Calculated properties

[r2SCAN+rVV10] amorphous HfO2 with 6.7 OH per nm², reaction [C4H7O2]* + HfCl4 → Cl* + [C4H7O2]HfCl3* at a full inhibitor layer of butanoic acid (bound by nPrCOOH + OH* → C4H7O2* + H2O; 5.0 per nm²), 1.19 nm² cell (remark: an unconfirmed saddle; one patch of a glass that a learned potential made): Bader net atomic charge of the reacting O at the saddle point = -1.28 e, Bader net atomic charge of the reacting Cl at the saddle point = -0.59 e